Computed values

1. LaLuO3 in Pnma, temperature: 300: r2SCAN meta-GGA lattice thermal conductivity along the most conductive direction at 300 K (BTE, r2SCAN) 2.90 W/mK, mean κ_lat at 300 K with no phonon–isotope scattering (r2SCAN phonon BTE) 2.83 W/mK, 4ph scattering rate Γ_4ph normalised by the total rate for heat-carrying modes at 300 K (BTE with r2SCAN force constants) 20.0 %, phonon mean free path at 50% cumulative lattice thermal conductivity at 300 K (BTE, r2SCAN) 33.5 nm, κph,a (300 K, r2SCAN BTE) 2.79 W/mK, phonon thermal conductivity along b at 300 K from r²SCAN Boltzmann transport calculations 2.79 W/mK
2. tellurium(IV) oxide in P3121: HSE06 hybrid DFT ΔEf -0.9 eV per atom; vs experiment: TeO2 (P41212): formation enthalpy = -77.3 kcal/mol (298 K)
3. Li3GeAs3Te7 in R3: r2SCAN meta-GGA average volume per atom 27 Å^3/atom
4. KAl2GeAs in P63mc, temperature: 300: r²SCAN+rVV10 lattice thermal conductivity along the most conductive direction at 300 K (BTE, r2SCAN) 8.29 W/mK, mean κ_lat at 300 K with no phonon–isotope scattering (r2SCAN phonon BTE) 6.25 W/mK, 4ph scattering rate Γ_4ph normalised by the total rate for heat-carrying modes at 300 K (BTE with r2SCAN force constants) 9.4 %, phonon mean free path at 50% cumulative lattice thermal conductivity at 300 K (BTE, r2SCAN) 25.3 nm, κph,a (300 K, r2SCAN BTE) 8.29 W/mK, phonon thermal conductivity along b at 300 K from r²SCAN Boltzmann transport calculations 8.29 W/mK
5. C5H8ON2F4 in C2/c, (10-1) surface: r²SCAN+rVV10 γ_surf 0.2 J/m^2
6. Cs3CuBr5 in I4/mcm, temperature: 300: Boltzmann equation in PET-OMat, on a structure that the potential relaxed and DFT didn't MLIP-BTE average phonon linewidth normalized by frequency at 300 K 77.71 %
7. LiBa4Ge2ON5 in P-1: r2SCAN meta-GGA theoretical electronic band gap 2.1 eV
8. ScTiO2(BO3) in Cc: r2SCAN meta-GGA ΔEf -3.3 eV per atom
9. Ti2Ni2GeSi in P-4m2, temperature: 300: r2SCAN meta-GGA lattice thermal conductivity along the c axis at 300 K (BTE, r2SCAN) 24.13 W/mK, increase in κL from natural abundance to isotopically pure at 300 K in r2SCAN 12.0 %
10. (210) nickel(II) orthosilicate spinel surface: r²SCAN+U (remark: may be polar) γ_surf 1.9 J/m^2
11. Sc2SnTe3Se in R3m: r2SCAN meta-GGA shear modulus 14 GPa, elastic modulus 35 GPa
12. 2H-germanium carbide: r2SCAN meta-GGA average volume per atom 12 Å^3/atom
13. beta-HgS in F-43m: r2SCAN meta-GGA magnetization M 0.0 μB per atom
14. BaSrGe in Pnma, temperature: 300: HSE06 hybrid DFT (remark: k-mesh untested) maximum directional lattice thermal conductivity κ_lat at T = 300 K (BTE with HSE06 force constants) 1.05 W/mK, mean lattice contribution to the thermal conductivity at 300 K with all elements monoisotopic (Boltzmann equation, HSE06) 0.95 W/mK, BTE-calculated a-axis lattice thermal conductivity κL at T = 300 K at the HSE06 level 0.81 W/mK, b-axis lattice thermal conductivity at 300 K (HSE06, phonon BTE) 1.05 W/mK, BTE-predicted c-direction phonon thermal conductivity κph at 300 K in HSE06 0.96 W/mK
15. Lu4Pt3P4 in P-43m: r²SCAN+rVV10 magnetization M 0.0 μB per atom
16. K10Mg4Ge4S17 in P-4b2: HSE06 hybrid DFT theoretical electronic band gap 3.1 eV
17. Li2Ti5Mo3O20 in Pnc2: r²SCANh, of the electrons alone, at long wavelengths refraction index 2.426, birefringence 0.154
18. Ta3Nb3V2Ir8Ge8 in P-4: r2SCAN meta-GGA shear modulus 82 GPa, elastic modulus 218 GPa
19. ScMgNiGa2Al10 in P4mm: r2SCAN meta-GGA bulk modulus B 89 GPa
20. Li3ScMo2Ir6 in P-3m1: r²SCAN+rVV10 density 14.04 g cm⁻³, signed distance to the hull of all other phases (positive above) 85 meV/atom
21. CsCaWReO8 in P3m1: r2SCAN meta-GGA bulk modulus B 21 GPa
22. PdSeS in P212121: r²SCAN+rVV10 density 5.86 g cm⁻³, signed distance to the hull of all other phases (positive above) 14 meV/atom, atomisation energy per atom 3.73 eV per atom
23. BaNb6S8 in P-6: GGA-PBEsol density 5.95 g cm⁻³, DOS at the Fermi level 0.22 per eV per atom
24. SrTaS3 in Pnma: GGA-PBEsol shear modulus 40 GPa, elastic modulus 100 GPa